First-principles data

[binary-encounter-Bethe (BEB) theory on G0W0 levels//ωB97X-D3(BJ)] gaseous Mo(CO)5(NMe3), name: pentacarbonyl(trimethylamine)molybdenum (remark: not checked against measurements): total electron-impact ionization cross section Q_ion(8 eV) = 0.261 Å², total electron-impact ionization cross section Q_ion(10 eV) = 1.47 Å², total electron-impact ionization cross section Q_ion(12 eV) = 2.67 Å², total electron-impact ionization cross section Q_ion(15 eV) = 4.72 Å², total electron-impact ionization cross section Q_ion(20 eV) = 11.1 Å², total electron-impact ionization cross section Q_ion(30 eV) = 21.3 Å²
[binary-encounter-Bethe (BEB) theory on G0W0 levels//ωB97X-D3(BJ)] gaseous Ta(O)Me2, name: dimethyloxotantalum (remark: not checked against measurements): total electron-impact ionization cross section Q_ion(8 eV) = 0.0303 Å², total electron-impact ionization cross section Q_ion(10 eV) = 0.293 Å², total electron-impact ionization cross section Q_ion(12 eV) = 0.852 Å², total electron-impact ionization cross section Q_ion(15 eV) = 2.52 Å², total electron-impact ionization cross section Q_ion(20 eV) = 5.70 Å², total electron-impact ionization cross section Q_ion(30 eV) = 9.80 Å²
[binary-encounter-Bethe (BEB) theory on G0W0 levels//ωB97X-D3(BJ)] gaseous Hf(NEtMe)4, name: tetrakis(ethylmethylamido)hafnium (TEMAH) (remark: not checked against measurements): total electron-impact ionization cross section Q_ion(8 eV) = 0.149 Å², total electron-impact ionization cross section Q_ion(10 eV) = 1.67 Å², total electron-impact ionization cross section Q_ion(12 eV) = 3.65 Å², total electron-impact ionization cross section Q_ion(15 eV) = 9.01 Å², total electron-impact ionization cross section Q_ion(20 eV) = 20.7 Å², total electron-impact ionization cross section Q_ion(30 eV) = 37.2 Å²
[binary-encounter-Bethe (BEB) theory on G0W0 levels//ωB97X-D3(BJ)] gaseous W(CO)5(PH3), name: pentacarbonyl(phosphine)tungsten (remark: not checked against measurements): total electron-impact ionization cross section Q_ion(8 eV) = 0.0888 Å², total electron-impact ionization cross section Q_ion(10 eV) = 1.30 Å², total electron-impact ionization cross section Q_ion(12 eV) = 2.45 Å², total electron-impact ionization cross section Q_ion(15 eV) = 4.30 Å², total electron-impact ionization cross section Q_ion(20 eV) = 9.52 Å², total electron-impact ionization cross section Q_ion(30 eV) = 17.6 Å²
[binary-encounter-Bethe (BEB) theory on G0W0 levels//ωB97X-D3(BJ)] gaseous AlMe2(AsH3), name: (arsine)dimethylaluminium (remark: not checked against measurements): total electron-impact ionization cross section Q_ion(8 eV) = 0.554 Å², total electron-impact ionization cross section Q_ion(10 eV) = 1.19 Å², total electron-impact ionization cross section Q_ion(12 eV) = 2.18 Å², total electron-impact ionization cross section Q_ion(15 eV) = 4.31 Å², total electron-impact ionization cross section Q_ion(20 eV) = 8.34 Å², total electron-impact ionization cross section Q_ion(30 eV) = 13.3 Å²
[binary-encounter-Bethe (BEB) theory on G0W0 levels//ωB97X-D3(BJ)] gaseous Ga(vinyl)2, name: divinylgallium (remark: not checked against measurements): total electron-impact ionization cross section Q_ion(8 eV) = 0.0988 Å², total electron-impact ionization cross section Q_ion(10 eV) = 0.427 Å², total electron-impact ionization cross section Q_ion(12 eV) = 1.37 Å², total electron-impact ionization cross section Q_ion(15 eV) = 3.08 Å², total electron-impact ionization cross section Q_ion(20 eV) = 6.14 Å², total electron-impact ionization cross section Q_ion(30 eV) = 10.3 Å²
[binary-encounter-Bethe (BEB) theory on G0W0 levels//ωB97X-D3(BJ)] gaseous NbOCl, name: chlorooxoniobium (remark: not checked against measurements): total electron-impact ionization cross section Q_ion(8 eV) = 0.00199 Å², total electron-impact ionization cross section Q_ion(10 eV) = 0.393 Å², total electron-impact ionization cross section Q_ion(12 eV) = 0.873 Å², total electron-impact ionization cross section Q_ion(15 eV) = 2.53 Å², total electron-impact ionization cross section Q_ion(20 eV) = 5.00 Å², total electron-impact ionization cross section Q_ion(30 eV) = 7.96 Å²
[binary-encounter-Bethe (BEB) theory on G0W0 levels//ωB97X-D3(BJ)] gaseous Ir(CO)(CNMe), name: carbonyl(methyl isocyanide)iridium (remark: not checked against measurements): total electron-impact ionization cross section Q_ion(8 eV) = 0.181 Å², total electron-impact ionization cross section Q_ion(10 eV) = 1.54 Å², total electron-impact ionization cross section Q_ion(12 eV) = 2.98 Å², total electron-impact ionization cross section Q_ion(15 eV) = 5.01 Å², total electron-impact ionization cross section Q_ion(20 eV) = 8.59 Å², total electron-impact ionization cross section Q_ion(30 eV) = 13.6 Å²